Simulation summary

Calculations on Pt2Co5Cu in Cmmm with PBEsol yield a theoretical density of 13.12 g/cm3, an average nearest-neighbor distance of 2.519 Å, a lattice parameter along the a axis of 5.093 Å, a length of lattice vector b of 7.298 Å, a unit-cell edge length c of 5.096 Å and a mean Cu–neighbor distance (12 nearest neighbors) of 2.567 Å.